First-principles data

Within r²SCAN+rVV10, the (001) surface of CuNiSbS3 (P212121) (12.1 Å film) is found to have a calculated lowest direct band-gap energy E_dir of 0.667 eV.

Within HSE06, a (101) film of CaCu4Zn2 (slab thickness of about 8 Å, indexed in the ordered cell, Cu atoms nearest the surface replaced with Ag) is found to have a calculated E_g of 0.0 eV.

The (11-20) surface plane of CaBi2O6 (#162) (11.1 Å thick film) was studied in MACE-MPA-0 (machine-learned potential), where its surface energy γ equals 0.8 J/m2.

The (1 0 0) surface plane of HfAg3 (#129) (8.0 Å thick film) was studied in SG4 (remark: doubtful: it includes the strain energy of another functional's geometry), where its surface energy γ equals 1.5 J/m2.

Within PBEsol, TiNb3Co7Cu (#160) is found to have a density of states N(E) averaged over approximately E_F ± 0.4 eV of 1.415 states/eV per atom.

Co substituting for Ni in NiS6F2 (C2/m) (1 in 4) was studied in rVV10 (remark: not the ground state), where its total magnetic moment per cell equals 9 μ_B and its highest spin moment of any atom equals 2.519 μ_B.

Within r²SCAN+D3(BJ)+SOC, a Cu_Pd center (site 4 of 4) in Y3Pd8Au (#8) (substituted fraction x = 1/24) (remark: doubtful: it includes the strain energy of another functional's geometry) is found to have a ΔE_sub of 0.2 eV.

Within PBEsol, Ni4SnSiO8 (#216) is found to have a formation enthalpy of -1.3 eV per atom.

Within r²SCAN, a V_C× center (site 1 of 3) in TaNb4C5 (#166) (40-atom supercell) is found to have a mean outward relaxation of the nearest neighbours around the defect of 0.055 Å and a maximum host-atom displacement of 0.056 Å.

Within PBEsol, Rb2AgCoCl6 (#164) is found to have an atomic volume of 27 Å3/atom.

Co3Cu5 (#10) was studied in PBEsol, where its density of states N(E) averaged over approximately E_F ± 0.4 eV equals 0.832 states/eV per atom, its spin polarization near the Fermi level equals -59.54 % and its highest spin moment of any atom equals 1.645 μ_B.

A (001) film of KHgSe (slab thickness of about 7 Å, indexed in the ordered cell, K atoms nearest the surface replaced with Tl) was studied in PBEsol, where its mean nearest-neighbour (NN) spacing equals 2.911 Å, its out-of-plane distance between the outermost atoms equals 3.909 Å and its distance from a substituted site to the nearest host atom in the film equals 3.207 Å.

Within optPBE-vdW, Mg2Sc2MnS6 (#12) (remark: doubtful) is found to have a harmonic mean of the directional hole effective masses of 1.462 mₑ.

Within r²SCAN, the (1 1 0) surface plane of RuRh2NiAl4 (#99) (8.4 Å thick film) is found to have a surface energy γ of 2.1 J/m2.

The (10-10) surface plane of Co2NiSi3 (#164) (13.5 Å thick film) was studied in r²SCAN, where its E_vac − E_F equals 5.0 eV.

The (1 0 1) surface plane of Ba4AgIn (#123) (7.9 Å thick film) was studied in r²SCAN, where its surface energy γ equals 0.4 J/m2.

Within vdW-DF3-opt1, the (0 0 1) surface plane of TiNb4C4 (#87) (8.9 Å thick film) is found to have a surface energy γ of 2.1 J/m2.

Within HSE06+D3(BJ), a V_W× center (next to 2 S and 4 Se) in TaW3SSe7 (#8) (24 atoms per supercell, pure elements as reference) (remark: doubtful: it includes the strain energy of another functional's geometry) is found to have a formation energy E_f of 5.5 eV.

Within PBEsol, a neutral B vacancy in IrB (P63/mmc) (32-atom cell) is found to have a density of states N(E) averaged over approximately E_F ± 0.4 eV of 0.302 states/eV per atom.

A Fe_Co× center (14-fold site) in FeCo5Ge3 (#193) (36 atoms per supercell, pure elements as reference) was studied in r²SCAN (remark: doubtful: the cells may differ in a second way, such as a distortion that only some of them made, so their differences needn't come from the stated change), where its formation energy E_f equals -1.7 eV.

CsRbSnBr6 (#216) was studied in LDA, where its incompressibility equals 19 GPa.

The (11-20) surface plane of InSbSnS (#160) (9.5 Å thick film) was studied in LDA, where its calculated lowest direct band-gap energy E_dir equals 0.689 eV.

Within optB86b-vdW, a V_Si× center in Ge3Si2C3 (#42) (64 atoms per supercell, pure elements as reference) (remark: doubtful: it includes the strain energy of another functional's geometry) is found to have a formation energy E_f of 2.1 eV.

Within r²SCAN+SOC, a Zn_Cd center (site 1 of 8) in Cd4S3Se (#160) (substituted fraction x = 1/24) (remark: doubtful: it includes the strain energy of another functional's geometry) is found to have a ΔE_sub of -0.2 eV.